According to r2SCAN+U, hexagonal BaCF2MnO3 [P6_3/m] has an electron mass m* in the basal (ab) plane of 2.9 m_0 and an effective electron mass in the c direction of 5.8 m_0.

According to r²SCAN, orthorhombic GdLa7O12 [I2_12_12_1] has a C11 of 168 GPa, a C12 of 97.6 GPa, a C13 of 98.0 GPa, a C22 of 167 GPa, a C23 of 97.4 GPa and a C33 of 169 GPa.

According to r²SCAN, orthorhombic CaMg4Pt2Sr [Amm2] has an average volume per atom of 23.8 A^3/atom.

According to r²SCAN, cubic F6Fr2Si [Fm-3m] has a V_zz(Fr) of 0.00 ×10²¹ V/m², a V_zz(Si) of 0.00 ×10²¹ V/m², a V_zz(F) of 11.2 ×10²¹ V/m² and a fluorine electric field gradient (EFG) asymmetry parameter of 0.00.

At the r²SCAN level, monoclinic C6Ti5V [C2/m] shows a C44 of 206 GPa, a C55 of 205 GPa, a C66 of 202 GPa, a C15 of -4.9 GPa, a C25 of 5.8 GPa and a C35 of -0.5 GPa.

At the r2SCAN+rVV10 level, PdSiTe4 [Cmc21] shows a total DOS at the Fermi energy calculated with SOC of 0.33 per eV per atom.

According to r²SCAN, tetragonal LaSn2Zn2 [I4/mmm] has a 450 nm reflectance of 58 %, a 550 nm reflectance of 57 %, a 633 nm reflectance of 56 % and a 650 nm reflectance of 57 %.

According to r²SCAN, Ca2Cu2Ag [P4/mbm] has a mean Bader effective charge Q_B of Ca of 1.34 e, a mean Bader effective charge Q_B of Cu of -0.91 e and a mean Bader effective charge Q_B of Ag of -0.87 e.

According to HSE, orthorhombic C2H3ClCuN [Pnma] has a calculated minimum direct band gap of 4.48 eV and a calculated band gap with SOC of 4.23 eV.

At the r²SCAN level, monoclinic ClO2SrTl [P2_1/m] shows a minimum thallium–oxygen bond distance d_min of 2.02 Å, a minimum strontium–oxygen bond distance d_min of 2.46 Å and a minimum thallium–chlorine bond distance d_min of 2.84 Å.

According to HSE, rhombohedral Li3O8Pt3 [R-3m] has a maximum absolute site-projected moment within Pt spheres of 0.13 μ_B.

According to r2SCAN+rVV10, tetragonal FrLiPo [P4/nmm] has an E_hull of 0.0 meV per atom, a ρ of 6.38 g cm⁻³ and a formation energy per atom including spin-orbit coupling of -1.009 eV per atom.

According to r²SCAN, Zr3Au4Ge4 [Pm] has a total DOS at the Fermi energy calculated with SOC of 0.18 per eV per atom.

According to r²SCAN, orthorhombic BaCuSe3Ti [Cmcm] has an E_form of -1.43 eV per atom.

At the r²SCAN level, Ca3Rh4Sn13 [Pm-3n] shows an average volume per atom of 23.2 A^3/atom.

At the r²SCAN level, monoclinic Mg2N4ScTa [P2/m] shows an average volume per atom of 10.7 A^3/atom.

At the r2SCAN shifted to the HSE06 gap level, monoclinic KO8RuV2 [C2/m] shows a refractive index at 589 nm approximately along c* of 2.30, a refractive index n at 3° from [100] (λ = 589 nm) of 2.51 and a refractive index n_b at 589 nm of 2.54.

According to r²SCAN, tetragonal CdGe2Tm2 [P4/mbm] has a mean Bader effective charge Q_B of Tm of 1.51 e, a mean Bader effective charge Q_B of Cd of -0.38 e and a mean Bader effective charge Q_B of Ge of -1.32 e.

At the r²SCAN level, orthorhombic CoHfTa [Fmmm] shows a Ta NQCC (absolute value) of 621 MHz, a frequency of the uppermost Ta NQR line of 132 MHz, a V_zz(Co) of 0.93 ×10²¹ V/m², a cobalt electric field gradient (EFG) asymmetry parameter of 0.44, a Co NQCC (absolute value) of 9.48 MHz and a frequency of the uppermost Co NQR line of 1.99 MHz.

At the HSE level, orthorhombic F3InSn [Cmc2_1] shows a calculated minimum direct band gap of 3.08 eV, a calculated band gap with SOC of 3.07 eV and a calculated direct gap E_g,dir with spin-orbit coupling included of 3.07 eV.

At the r²SCAN level, tetragonal Al2CoTi [P4/mmm] shows a 450 nm reflectance of 45 %, a 550 nm reflectance of 47 %, a 633 nm reflectance of 49 % and a 650 nm reflectance of 49 %.

According to r²SCAN, rhombohedral NP3Sc8Se4 [R-3m] has a bulk modulus of 101 GPa.

At the r2SCAN+U level, Sr3LaFe2O8 [Amm2] shows an average volume per atom of 13.4 A^3/atom.

According to r²SCAN, orthorhombic As3CuOSm2 [Pnma] (remark: metallic, and in good metals electrons carry most of the heat) has a Pugh ratio (K/G) of 1.98, a longitudinal sound velocity of 4.56 km/s, a transverse wave speed c_T of 2.51 km/s, a v_m of 2.79 km/s, a Debye temperature θ_D of 309 K and a κ_min of 0.73 W/(m·K).